crystal & system & theory & remark & result \\
\hline
the reaction Ru(cymene)(chd)* + O* → Ru(cyclo[C(CH(CH3)2)CHCHC(CH2)CHCH])(chd)* + OH* on Ru(0001) precovered with 7.5 O per nm² & 1.59 nm² cell, chd: 1,3-cyclohexadiene, cymene: p-cymene & harmonic transition-state theory on RPBE//rev-vdW-DF2 & includes a transfer of charge that depends on the cell, and is probably overstated; may be too fast, as any rise to the separated fragments isn't counted & common logarithm of the rate constant of the forward reaction in s⁻¹ per site, at 200 °C and unit coverages -8.0; common logarithm of the rate constant of the forward reaction in s⁻¹ per site, at 300 °C and unit coverages -4.5; common logarithm of the rate constant of the forward reaction in s⁻¹ per site, at 400 °C and unit coverages -2.0 \\
amorphous Ga-Zn oxide (Ga:Zn = 1:5) & O atom (neighbours Ga at 1.83 Å (which has 4 O), Zn at 2.04 Å (4 O), Zn at 2.08 Å (4 O), Zn at 2.23 Å (5 O); 3.88 Å from the defect) at an O vacancy (charge +2; the missing O was bonded to 4 Zn; nearest metals Zn at 1.6 Å, Zn at 1.9 Å, Zn at 2.2 Å, Zn at 2.5 Å and Zn at 3.1 Å) & LAK ΔSCF on r2SCAN geometries & not checked against measurements; a learned potential made the glass; includes a lasting rearrangement of the glass; without the cell's charged background, about 0.2 eV higher per unit of positive charge & core-electron binding energy shift ΔCEBE of O 1s from the O mean in the defect-free film -0.11 eV \\